DFT results

(100)-oriented ZrNiGe2 surface in Pmn2_1, t_film = 5.9 Å by DFT (LDA) → density of states within about 0.2 eV of the Fermi level 0.527 states/eV per atom
niobium(IV) sulfide (NbS2) in P4_2/mnm by DFT-PBEsol → lattice constant a 5.998 Å, lattice constant c 3.289 Å, density 4.407 g/cm³, mean distance to the nearest neighbour 2.409 Å, shortest distance between two atoms 2.409 Å; vs measured: NbS2 (rhombohedral, R3m): density 4.4 g/cm³ (298 K)